[SevenNet-0 (machine-learned potential)] FeMn2Si2 in Immm, on the lattice of FeTi2Si2: shear modulus (Hill average) = 52.08 GPa, Young's modulus (Hill average) = 125.8 GPa, Poisson's ratio (Hill average) = 0.208, longitudinal speed of sound in a polycrystal = 5.190 km/s, transverse speed of sound in a polycrystal = 3.151 km/s, elastic Debye temperature = 429.6 K
[GFN1-xTB (tight binding)] InAl2P3 in #44: shear modulus (Hill average) = 32.07 GPa, Young's modulus (Hill average) = 83.36 GPa, Poisson's ratio (Hill average) = 0.300, Vickers hardness (empirical estimate) = 4.843 GPa, longitudinal speed of sound in a polycrystal = 5.963 km/s, transverse speed of sound in a polycrystal = 3.189 km/s